Computed values

| formula | space group | system | theory | remark | result |
|---|---|---|---|---|---|
| α-Al2O3 | R-3c | F on O's site next to a vacancy of Al, charge -1, spin 1/2, about C1 symmetry, nucleus: Al with 6 O at 1.82 to 2.01 Å, 1.87 Å from the atom with the most spin | HSE06 hybrid DFT | the isotropic part lacks core polarization | smallest-magnitude principal component of A(²⁷Al) -17.2 MHz; principal ²⁷Al hyperfine coupling of second-largest magnitude -21.0 MHz; largest-magnitude principal value of the ²⁷Al hyperfine tensor -21.2 MHz |
| 3C-SiC (F-43m) at a substitutional P doping level of 7.6×10²⁰/cm³ (1.56% of C sites) | - | periodic neutral impurities, r2SCAN lattice of the undoped host, spin-orbit coupling neglected | LAK on r2SCAN geometries | not checked against measurements | Fermi energy measured from the bottom of the conduction band 0.385 eV |
| HfO2 (amorphous, 6.7 surface OH per nm²) | - | surface O atom (bonded to 2 H and Hf; donating an H bond to O; 0.1 Å below the adsorbate-free surface's top heavy atom) beside reacted HCl (split into Cl (on Hf) and H (on O)), coverage 0.84 × 10¹⁴ cm⁻² | PBEsol ΔSCF on r2SCAN+rVV10 geometries | its lab check passed, but had no case like this; one small patch, and a learned potential made the glass; other products may be lower | binding energy E_b of the oxygen 1s level with respect to the vacuum level of the surface without adsorbates (calibrated to one measured line) 537.73 eV; O 1s core-level shift with respect to the substrate line 3.21 eV |
| acid dissociation equilibrium C2H6O2 ⇌ H⁺ + C2H5O2⁻ in aqueous solution | - | ligand, in any protonation state: ethylene glycol | ωB97M-V/C-PCM//B3LYP-D4 with no outer waters and a literature proton hydration energy | the same calculation in ωB97M-V/SMD missed its lab check | pKa value at 25 °C 25.6 |
| otherwise H-covered 4H-SiC(0001) | - | reaction C2H5* → H* + C2H4(g) (β-hydride elimination; the group's β H atom goes to the Si atom that bore the alkyl) at two neighbouring top atoms (Si-C2H5 and Si-H), 0.98 nm² cell | transition-state theory on HSE06-D3(BJ)//r2SCAN+rVV10 | not checked against measurements | log10 k (k in s⁻¹) at 1100 °C -0.3; log10 k (k in s⁻¹) at 1350 °C 1.8; log10 k (k in s⁻¹) at 1600 °C 3.4 |
| gas-phase dissociative electron attachment e⁻ + SiH2(nPr) → SiH2⁻ + nPr | - | - | ωB97M-V//ωB97X-D3(BJ) | not checked against measurements | thermodynamic threshold (T = 0 K) 1.52 eV |
| amorphous indium gallium zinc oxide with an atomic ratio of In:Ga:Zn = 1:1:2 | - | O atom (bonded to 1 Ga and 3 Zn; 3.34 Å from the defect) at interstitial H (charge +1; as a hydroxyl; nearest metals Zn at 2.2 Å, Zn at 2.4 Å, Zn at 2.5 Å, Ga at 2.5 Å and In at 2.7 Å) | LAK on r2SCAN geometries | such values missed their lab check; a learned potential made the glass | C_Q(¹⁷O) -0.82 MHz |
| the gas-phase dissociative ionization e⁻ + GaHF2 → GaF2⁺ + H + 2 e⁻ | - | - | PBE0-D3(BJ)//ωB97X-D3(BJ) | not checked against measurements | thermodynamic threshold (T = 0 K) 12.55 eV |